Calculated properties

GFN1-xTB (tight binding) gives tetragonal NaAg₄Cl₅ in I4/mmm (+1.5% uniaxial strain parallel to [001]) a calculated band gap of 2.06 eV.